Calculated properties

compound; symmetry; method; result
AuPd2La2; Cmmm, orthorhombic; r2SCAN; "ε_1 at 633 nm -0.78; imaginary part of the dielectric constant at a wavelength of 633 nm 12"
ZrFe2Sr3O9; P-3m1, trigonal; r²SCAN+U; "intensity reflection coefficient at 450 nm 19 %; intensity reflection coefficient at 550 nm 10 %; intensity reflection coefficient at 633 nm 15 %; intensity reflection coefficient at 650 nm 17 %"